Simulation summary

formula & space group & case & method & remark & result \\
\hline
Cl diffusion along the coincidence interface of Mo(110) with bcc Ta(110) & - & 9:8 surface unit cells, twist angle 19.5°, in-plane strain in Ta of 1.1% and 1.1% & RPBE & the same calculation in r2SCAN missed its lab check; an idealized interface; metastable, as the host can rebuild around the defect; the defect probably lies lower away from the interface; an atom of the conductor has entered the other material & segregation energy relative to the most stable site in bulk Mo (negative = favourable) -1.58 eV \\
reaction SiH2Cl2* → SiH2Cl* + Cl* on Si-terminated CoSi2(111) precovered with 2.7 Me-amd per nm² & - & 1.49 nm² cell, Me-amd: N,N'-dimethylacetamidinate & harmonic transition-state theory on rev-vdW-DF2 & this method missed its lab check on clean surfaces' barriers; the layer has a lower arrangement that the search missed; the barrier may be too low, as DFT didn't follow the whole path; any barrier to entering the layer is left out & log10(s$_{r}$) at 300 °C, with s$_{r}$ the reactive sticking coefficient without blocking by the layer -0.1 \\
rhombohedral IGZO (ZnInGaO$_{4}$) & R3m & B$_{\mathrm{In}}$, ordered supercell, q = +3, 1 unpaired electron, off-site B, no phonon–carrier scattering, direction-averaged & HSE06 (partly with r²SCAN force constants) + T-matrix and Boltzmann transport & the same calculation in r2SCAN missed its lab check on dopants that give free carriers; the defect's scattering is probably a little low; leaves out scattering by the defect's spin or reorientation; the real, disordered material conducts heat much less well & lattice thermal conductivity (LTC) with 1 × 10^17 defects/cm^3 at T = 300 K 24.6 W m⁻¹ K⁻¹; lattice thermal conductivity at 300 K for a defect concentration of 1 × 10¹⁸ cm⁻³ 24.4 W m⁻¹ K⁻¹; κ$_{L}$ at 300 K with 1 × 10¹⁹ defects/cm³ 22.8 W m⁻¹ K⁻¹; κ$_{latt}$(300 K) at a defect concentration of 1×10²⁰ cm⁻³ 15.7 W m⁻¹ K⁻¹; 300 K lattice thermal conductivity at a defect density of 1E21 cm-3 6.92 W m⁻¹ K⁻¹ \\
TiC & Fm-3m & Ge on Ti's site & PBEsol on r²SCAN geometries & not checked against measurements & solution energy of Ge relative to bulk Ge and bulk Ti 5.99 eV \\
O vacancy plus F close to the interface between monoclinic-phase HfO$_{2}$(001) and amorphous SiO$_{2}$ & - & within monoclinic HfO$_{2}$, 1.5 Å away from interface no. 1 & HISS & one site in one model; not checked against measurements & dissociation energy for release of a free F atom, defect charge q = +1 in both initial and final states 7.48 eV; dissociation energy for release of a free F atom, defect charge q = 0 in both initial and final states 6.27 eV; dissociation energy for release of a free F atom, defect charge q = -1 in both initial and final states 6.90 eV; binding energy (positive if bound) relative to a free F atom (Fermi level at the CBM of monoclinic HfO2) 6.90 eV \\
α-cristobalite SiO$_{2}$(101) slab bearing 4.9 single silanols (≡Si-OH) per square nanometer of surface & - & band of the scissor of OH2 bonded to Mg (one mode per cell) at the reacting site before the step Mg-O-H* + Hf(NMe2)4 → Mg-O-Hf(NMe2)3* + HNMe2 (earlier: MgCp2 binds at O-H and loses Cp as CpH, then H2O replaces the grafted group's Cp with OH, releasing CpH), lateral cell size 1.6 nm² & rev-vdW-DF2 & not checked against measurements; other bonds also changed, which the equation doesn't show & integrated IR absorption intensity per cell, polarised along the surface normal 13 km/mol \\
six-coordinated surface site of ScF$_{3}$(100) & - & reaction ScI2* + F* + SiI4(g) → ScI3* + SiFI3(g) at a top Sc atom (originally bonded to 6 F), lateral cell area of 1.62 nm² & r²SCAN+rVV10 & not checked against measurements; a state may be metastable & reaction energy for uptake of the ligand 0.31 eV \\
antipolar orthorhombic (Pbca) Hf0.5Zr0.5O2 with La on 12.5% of the cation sites and W on 6.25% of the cation sites & - & stress-free, one quasi-random Hf13Zr13La4W2O64 cell & GGA-PBEsol & not checked against measurements & shortest cell edge in the pseudocubic setting 5.092 angstrom; intermediate axis length of the pseudocubic unit cell 5.132 angstrom; longest pseudocubic axis 5.289 angstrom \\